α-cristobalite SiO2(101) with 4.9 Q³ silanols per nm², reaction O-H* + MoCl5 → O-MoCl4* + HCl, simulation cell cross-section 1.63 nm² | r²SCAN+rVV10 (remark: this method missed its lab check on barriers; a lower path may exist; a proton moves first, over the path's highest saddle) | transition-state energy (relative to the separated reactants, after a proton's move) -0.99 eV | transition-state energy of a proton's move on adsorption (relative to the separated reactants) -0.44 eV
pristine TiN(100), reaction [C6H5N]H* + Si2Cl6 → [C6H5N]Si(SiCl3)Cl2* + HCl at a full inhibitor layer of aniline (bound by aniline → C6H6N* + ½ H2; 4.5 per nm²), less one molecule per cell,, simulation cell cross-section 1.78 nm² | rev-vdW-DF2//r²SCAN+rVV10 (remark: not checked against measurements; from a constrained structure, not a true saddle) | TS energy relative to separated reactants 1.09 eV | activation barrier relative to the adsorbed state 1.58 eV
amorphous HfO2 with 6.7 OH/nm², reaction O-H* + Hf(NMe2)4 → O-Hf(NMe2)3* + HNMe2 (Hf(NMe2)4 = tetrakis(dimethylamido)hafnium) at a full inhibitor layer of dichlorodimethylsilane (bound by SiMe2Cl2 + H* → SiC2H6Cl* + HCl; 3.3 per nm²), less one molecule per cell,, simulation cell cross-section 1.19 nm² | ωB97M-V//r²SCAN+rVV10 (remark: not checked against measurements; one patch of a glass that a learned potential made) | reaction energy from the separated reactants to the adsorbed products -1.57 eV | ΔE_rxn (separated reactants → separated products) -1.19 eV
pristine NiAl(110), reaction BuSH → SH* + C4H9* (BuSH = butanethiol), simulation cell cross-section 0.92 nm² | optB88-vdW//r²SCAN+rVV10 (remark: r2SCAN+rVV10 missed its lab check on barriers) | activation barrier relative to the adsorbed state 1.06 eV | TS energy relative to separated reactants 0.21 eV
amorphous WO3, OH coverage 4.1 nm⁻² (native WOx model), reaction Si(nPr)(OMe)3 → Si(nPr)(OMe)2* + OMe* (Si(nPr)(OMe)3 = trimethoxy(propyl)silane), simulation cell cross-section 1.46 nm² | HSE06-D3(BJ)//r²SCAN+rVV10 (remark: r2SCAN+rVV10 missed its lab check on barriers; a higher saddle may lie on the way; an unconfirmed saddle; one patch of a glass that a learned potential made) | activation barrier relative to the adsorbed state 1.03 eV | TS energy relative to separated reactants -0.19 eV
bare ruthenium(0001), reaction HfCl4 → HfCl3* + Cl* at a full inhibitor layer of 1-hexene (bound by BuCHCH2 → C6H11* + ½ H2; 4.4 per nm²), lateral cell area 1.57 nm², under 10 Pa of gas | transition-state theory on rev-vdW-DF2//r²SCAN+rVV10 (remark: not checked against measurements; from a constrained structure, not a true saddle; the inhibitors move aside, over an unknown barrier; the top may be a constrained point on the way into the layer; with estimated vibrations) | Arrhenius activation energy of the reaction from the adsorbed state at 250 °C 1.34 eV | log k (base 10, k in s⁻¹) for the surface reaction from the adsorbed state at 250 °C -0.6 | lg(k_rev/s⁻¹), T = 250 °C 2.0 | log10(forward TOF / s⁻¹) at 250 °C, without the back reaction -9.9
bare tungsten(110), reaction [C4H9S]* + MoO2Br2 → Br* + [C4H9S]MoO2Br at a full inhibitor layer of butanethiol (bound by BuSH → C4H9S* + ½ H2; 6.1 per nm²), simulation cell cross-section 1.48 nm² | rev-vdW-DF2//r²SCAN+rVV10 (remark: not checked against measurements; from a constrained structure, not a true saddle; the top may be a constrained point on the way into the layer) | TS energy relative to separated reactants 2.59 eV
Si(100)-(2×1), with one H on each dimer atom, carrying the product of Si-H* + Ru(C6H6)(chd) → Si-Ru(C6H6)(chd·H)*, reaction Ru(C6H6)(chd·H)* + H2 → Ru(chd·H)(H2)* + C6H6 (with the co-reactant's H-H bond parted), simulation cell cross-section 1.18 nm² | HSE06-D3(BJ)//r²SCAN+rVV10 (remark: not checked against measurements; a higher saddle may lie on the way; a lower path may exist) | activation barrier relative to the adsorbed state 1.03 eV | TS energy relative to separated reactants 0.93 eV
bare copper(111), reaction [C6H5N]H* + Al(iBu)3 → [C6H5N]Al(iBu)2* + isobutane (Al(iBu)3 = triisobutylaluminium) at a full inhibitor layer of aniline (bound by aniline → C6H6N* + ½ H2; 5.4 per nm²), less one molecule per cell,, lateral cell area 1.48 nm², under 10 Pa of gas | transition-state theory on r²SCAN+rVV10 (remark: not checked against measurements; a lower path may exist; from a constrained structure, not a true saddle; with estimated vibrations) | log10(A / s⁻¹) for the reaction from the adsorbed state at 250 °C 13.2 | log k (base 10, k in s⁻¹) for the surface reaction from the adsorbed state at 250 °C -14.9
O-MoO2Br* product of O-H* + MoO2Br2 → O-MoO2Br* + HBr on hydroxylated monoclinic ZrO2(-111) with 4.5 bridging OH/nm², reaction MoO2Br* + H2 → (MoO2Br·H2)* (with its H-H bond parted), lateral cell area 1.33 nm², under 10 Pa of gas | transition-state theory on HSE06-D3(BJ)//r²SCAN+rVV10 (remark: not checked against measurements; its electronic state is in doubt; with estimated vibrations) | log k (base 10, k in s⁻¹) for the surface reaction from the adsorbed state at 250 °C -4.6
amorphous Si3N4 film surface with NH2 and NH site densities of 4.3 and 4.3 nm⁻², respectively, reaction [C9H21NO3Si]H* + Ru(EtCp)2 → [C9H21NO3Si]Ru(EtCp)* + EtCpH (Ru(EtCp)2 = bis(ethylcyclopentadienyl)ruthenium) at a full inhibitor layer of (3-aminopropyl)triethoxysilane (bound by APTES → SiC9H22NO3* + H*; 1.7 per nm²), less one molecule per cell,, lateral cell area 1.16 nm², under 10 Pa of gas | transition-state theory on r²SCAN+rVV10 (remark: not checked against measurements; its edge-sharing tetrahedra may be unusually reactive; one patch of a glass that a learned potential made; the slab has a lower form; with estimated vibrations) | log10 of the net rate per site in s⁻¹ at 150 °C, ignoring competing reactions -26.3 | log10 of the net rate per site in s⁻¹ at 250 °C, ignoring competing reactions -21.6 | log10 of the net rate per site in s⁻¹ at 350 °C, ignoring competing reactions -18.3
unpassivated, adsorbate-free p(2x2) Ge(100) with asymmetric surface dimers, reaction Si3H8 → Si2H5* + SiH3*, simulation cell cross-section 1.28 nm² | optB88-vdW//r²SCAN+rVV10 (remark: not checked against measurements) | reaction energy from the separated reactants to the adsorbed products -1.88 eV
OH-terminated a-MoO3 (4.1 OH/nm²) as a model for molybdenum native oxide, reaction [C2H3O2]* + MoO2Cl2 → Cl* + [C2H3O2]MoO2Cl* at a full inhibitor layer of acetic acid (bound by AcOH + OH* → C2H3O2* + H2O; 4.1 per nm²), less one molecule per cell,, lateral cell area 1.46 nm², under 10 Pa of gas | transition-state theory on HSE06-D3(BJ)//r²SCAN+rVV10 (remark: not checked against measurements; a structure isn't fully relaxed; from a constrained structure, not a true saddle; one patch of a glass that a learned potential made; the reference layer relaxed to a lower form; with estimated vibrations) | log k (base 10, k in s⁻¹) for the surface reaction from the adsorbed state at 400 °C 10.3
dimerized (100) face of Si0.5Ge0.5 (2×1 reconstruction, every dimer atom singly Cl-terminated), reaction Cl* + Si3H8 → H* + SiH(SiH3)2Cl, lateral cell area 1.22 nm², under 10 Pa of gas | transition-state theory on ωB97M-V//r²SCAN+rVV10 (remark: r2SCAN+rVV10 missed its lab check on sticking probabilities; one random arrangement of the alloy) | log10 of the net rate per site in s⁻¹ at 150 °C, ignoring competing reactions -13.6 | log10 of the net rate per site in s⁻¹ at 250 °C, ignoring competing reactions -11.3 | log10 of the net rate per site in s⁻¹ at 350 °C, ignoring competing reactions -9.6 | log10 of the net rate per site in s⁻¹ at 450 °C, ignoring competing reactions -8.4
AlN(0001), with NH2 on three in four of the top Al atoms and NH3 on the rest, carrying the product of N-H* + Ru(acac)2(CO)2 → N-Ru(acac)(CO)2* + Hacac, H2 adsorbed, lateral cell area 1.00 nm², under 10 Pa of gas | transition-state theory on HSE06-D3(BJ)//r²SCAN+rVV10 (remark: not checked against measurements; the polar slab has an unscreened field; the precursor's own reaction is doubtful) | log10 of the equilibrium fractional coverage by the intact molecule at 250 °C, ignoring reactions -7.9
Co(0001) surface with a full monolayer of hydrogen adsorbed at fcc sites, reaction Ru(EtCp)2 → C14H17Ru* + H* (by C-H scission; Ru(EtCp)2 = bis(ethylcyclopentadienyl)ruthenium), lateral cell area 0.84 nm², under 10 Pa of gas | transition-state theory on optB88-vdW//r²SCAN+rVV10 (remark: r2SCAN+rVV10 missed its lab check on sticking probabilities; another reaction may be faster; crowded by its periodic images) | Arrhenius activation energy of the reaction from the adsorbed state at 250 °C 2.02 eV | log k (base 10, k in s⁻¹) for the surface reaction from the adsorbed state at 250 °C -6.8 | lg(k_rev/s⁻¹), T = 250 °C 12.9 | log10 of the reaction probability per surface collision at 250 °C -13.6
bare WC(0001) with W termination, reaction Hf(NMe2)4 → C8H23HfN4* + H* (by C-H scission; Hf(NMe2)4 = tetrakis(dimethylamido)hafnium) at a full inhibitor layer of aniline (bound by aniline → C6H6N* + ½ H2; 3.4 per nm²), simulation cell cross-section 0.88 nm² | optB88-vdW//r²SCAN+rVV10 (remark: not checked against measurements; from a constrained structure, not a true saddle; the layer has a lower form) | TS energy relative to separated reactants 1.04 eV | inhibitor-induced shift in transition-state energy (inhibited minus uninhibited surface, each at its best site) 3.99 eV
distorted cubic TaN(100), bare, reaction Mo(PhEt)2 → C16H19Mo* + H* (by C-H scission, with the H going to the surface's N; Mo(PhEt)2 = bis(ethylbenzene)molybdenum), simulation cell cross-section 1.54 nm² | optB88-vdW//r²SCAN+rVV10 (remark: r2SCAN+rVV10 missed its lab check on barriers; a higher saddle may lie on the way; a structure isn't fully relaxed; its electronic state is in doubt; the adsorbed molecule has a nearly broken bond; the ideal slab's distortion is peculiar to this cell) | activation barrier relative to the adsorbed state 0.71 eV
model of the native oxide film on cobalt, wurtzite CoO(0001) with bridging OH at a surface density of 5.7 nm⁻², reaction Mo(PhEt)2 → C16H19Mo* + H* (by C-H scission; Mo(PhEt)2 = bis(ethylbenzene)molybdenum), simulation cell cross-section 1.40 nm² | rev-vdW-DF2//r²SCAN+rVV10 (remark: r2SCAN+rVV10 missed its lab check on barriers; a lower path may exist; a spin crossing wasn't calculated; a structure isn't fully relaxed; this method nearly closes the oxide's gap) | activation barrier relative to the adsorbed state 1.63 eV | TS energy relative to separated reactants 0.74 eV
hydroxylated wurtzite ZnO(0001), with 5.6 bridging OH per nm², (cyclopentadienyl)tris(dimethylamido)hafnium adsorbed, 1.08 nm² cell | transition-state theory on r²SCAN+rVV10 (remark: not checked against measurements; a lower, reacted state exists; includes a rearrangement of the surface; the adsorbed molecule has a nearly broken bond; the polar slab has an unscreened field) | Arrhenius activation energy E_a,des for desorption of the intact molecule, T = 250 °C 2.19 eV | base-10 logarithm of the Arrhenius A factor for non-dissociative desorption in s⁻¹ at 250 °C 22.9 | 150 °C rate constant for desorption as the intact molecule, as log10(k/s⁻¹) -3.3 | 250 °C rate constant for desorption as the intact molecule, as log10(k/s⁻¹) 1.7 | 350 °C rate constant for desorption as the intact molecule, as log10(k/s⁻¹) 5.1 | 450 °C rate constant for desorption as the intact molecule, as log10(k/s⁻¹) 7.6